Simulation summary

formula	case	functional	remark	gas-phase electronic component of the free-energy barrier at 25 °C [kJ mol⁻¹]	continuum solvation contribution to ΔG‡ at 25 °C [kJ mol⁻¹]	zero-point component ΔE_ZPE of the Gibbs activation energy at 25 °C [kJ mol⁻¹]	thermal enthalpy correction to ΔG‡ (excluding ZPE) at 25 °C [kJ mol⁻¹]	entropy term (-TΔS) of the free energy barrier at 25 °C [kJ mol⁻¹]
the aqueous oxidation of the Si-C bond of Si(OH)2F-CH3 (a cluster model of a low-k organosilicate) by HO2⁻	3 further explicit waters, etchant at 1 mol/L, multistep oxidation	ωB97M-V/SMD//B3LYP-D4	this method missed its lab check; probably too high, as this functional overestimates saddles with a long O-O bond	141.8	-19.0	-2.3	-3.1	10.1
Si–H oxidation in Si(SiH3)F2–H (Si cluster model) by H2SO5(aq)	3 additional explicit water molecules, 1 M preassociated etchant, stepwise oxidation	ωB97M-V/SMD//B3LYP-D4	this method missed its lab check	110.1	-68.0	2.1	-0.7	53.7
scission of the silicon–oxygen bond in SiF3-OGe(OH)3 (a molecular model for the oxide of SiGe) by H3PO4 in water	plus 3 explicit H2O, etchant conc. 1 M, proceeding associatively	ωB97M-V/SMD//B3LYP-D4	this method missed its lab check	21.4	11.6	3.6	-3.8	6.8
aqueous cleavage of the Si-O bond of Si(OH)3-OC(O)CH3 (a cluster model of deposited SiO2) by water	+3 explicit H2O, pure H2O, associative	ωB97M-V/SMD//B3LYP-D4	this method missed its lab check; rough, as its top isn't a saddle	22.6	-19.8	0.5	-1.7	45.0
the aqueous cleavage of the Si-Br bond of Si(SiH3)3-Br (a cluster model of silicon after a halogen's etch) by F⁻	4 further explicit waters, etchant at 1 mol/L, associative path	ωB97M-V/SMD//B3LYP-D4	this method missed its lab check; rough, as its top isn't a saddle	-66.6	34.1	4.0	4.1	46.6
HF-mediated Ga–N bond scission in the GaN model cluster Ga(NH2)2(NH3)-NHGa(NH2)2(NH3) in water	3 additional explicit water molecules, 1 M etchant, pathway in which the metal first binds the incoming group	ωB97M-V/SMD//B3LYP-D4	this method missed its lab check; the metal has fewer neighbors than in many solids, so may react far more easily than its film; the metal may hold too few waters; ωB97M-V's barriers on metals are below measured ones; forms with a further bridge, which can be much lower, were left out	117.9	-47.3	-7.4	1.8	-5.8
HCl-mediated Al–N bond scission in the AlN model cluster Al(OH)2(H2O)-NH2 in water	explicit solvation by 3 extra waters, 1 molar etchant in preassociated form, bond from metal to entering group formed first	ωB97M-V/SMD//B3LYP-D4	this method missed its lab check; the metal has fewer neighbors than in many solids, so may react far more easily than its film; the metal may hold too few waters; ωB97M-V's barriers on metals are below measured ones	-0.8	57.9	-10.9	2.4	-5.1
aqueous cleavage of the Si-Si bond of Si(OH)3-SiH2CH3 (a cluster model of carbon-doped silicon) by HF	plus 3 explicit H2O, etchant conc. 1 M, proceeding associatively	ωB97M-V/SMD//B3LYP-D4	this method missed its lab check	84.2	-36.0	4.2	-1.1	51.1